formula  symmetry  method  magnetic moment per atom [μB/atom]
LaMn2Ni3  P6/mmm, no. 191  r²SCAN  1.4
TlEuPS4  Pnma, no. 62  r2SCAN+rVV10  0.0
Ba2Ag2CuMgF14  P-1  r2SCAN+U  0.0
La3Fe2C6  P21/m  r²SCAN  0.3
MgHf2Rh4Sn  R-3m, no. 166  r²SCAN  0.1
Mg14TiZn  P-6m2  r²SCAN  0.0
Cs2Rb2RuO4  C2/m, no. 12  r²SCAN  0.0
K2Cu2PuSe4  C2/m, no. 12  r2SCAN+rVV10  0.0
TlCd3(CO3)4  R32, no. 155  r²SCAN  0.0
ZrTiPt  Amm2, no. 38  r²SCAN  0.0
CsMnPuF6  P312  r2SCAN+U  0.0
Tl3CuF6  I4/mmm, no. 139  r2SCAN+U  0.0
LiPa5Se8  I-4, no. 82  r²SCAN  0.7
LaCeAg2O2Se2  P4mm, no. 99  r²SCAN  0.0
Na3PaU2S6  C2/m, no. 12  r²SCAN  0.0
NaTlNpCl5  C2/c, no. 15  r2SCAN+U  0.5
AgMnBr4  C2/m  r2SCAN+U+rVV10  0.7
ScFeBC  P4/nmm, no. 129  r²SCAN  0.5
Zr3Zn3Al  Imm2, no. 44  r²SCAN  0.1
Na3Sr2OsO6  C2/m  r²SCAN  0.0
Ti2TaPt  Ama2, no. 40  r²SCAN  0.0
La3Co2Zn2  C2/m, no. 12  r²SCAN  0.0
Ra2Ag5AmS6  C2/m, no. 12  r²SCAN  0.4
Ba8SrPd4  C2/m, no. 12  r²SCAN  0.0